Computed values

compound & space group & functional & result \\
\hline
Al$_3$Cu$_2$AuZrSc$_2$ & Amm2 & PET-OMat-S (machine-learned potential) & bulk modulus 103 GPa \\
Hf$_2$TeSe$_4$S$_2$ & C2 & r2SCAN+rVV10 & theoretical smallest direct gap 1.931 eV \\